Simulation summary

When Sc4AsTe3 in P-3m1 (spin-orbit: if heavy) is calculated with the Boltzmann equation for a metal (on r2SCAN's electron-phonon coupling, with PBEsol's spin-orbit correction), the phonon-limited resistivity at 300 K in r2SCAN, with any correction for spin-orbit coupling is 42.85 μΩ cm, the phonon-limited resistivity at 300 K along the best direction in r2SCAN, with any correction for spin-orbit coupling is 33.44 μΩ cm, the ratio of the highest to the lowest resistivity by direction in r2SCAN, with any correction for spin-orbit coupling is 2.93, the mean free path of electrons at 300 K in r2SCAN, with any correction for spin-orbit coupling is 6.1 nm, the Drude lifetime of the electrons at 300 K is 15.4 fs and the resistivity at 300 K of a square wire 8 nm wide in r2SCAN, with any correction for spin-orbit coupling is 49.9 μΩ cm.

We ran r2SCAN+U on BaCoF6 in R-3m and found that its largest atomic moment is 0.90 μB, its magnetisation is 0.00 T and its lead of parallel spins over the best other order is -1 meV per magnetic atom.

When BiS2 (bismuth disulfide) in C2/m is calculated with r2SCAN+rVV10, the lattice thermal conductivity along a at 300 K by the Boltzmann equation in r2SCAN is 1.64 W/(m K), the lattice thermal conductivity along b at 300 K by the Boltzmann equation in r2SCAN is 2.52 W/(m K), the lattice thermal conductivity along c at 300 K by the Boltzmann equation in r2SCAN is 1.13 W/(m K), the free path beyond which half of the heat is carried at 300 K by the Boltzmann equation in r2SCAN is 20.3 nm, the mean lattice thermal conductivity with one isotope of each element at 300 K by the Boltzmann equation in r2SCAN is 1.63 W/(m K) and the share of the heat-carrying phonons' scattering that is by four-phonon collisions at 300 K by the Boltzmann equation in r2SCAN is 12.0 %.

We ran DFT-r2SCAN on the (001) face of Pt2Si (diplatinum silicide) in I4/mmm and found that its surface energy is 1.5 J/m2.